DFT results

EAM (force field) predicts that AlMo3 intermetallic (Immm, #71) has a mean atomic volume of 16 Å³ per atom.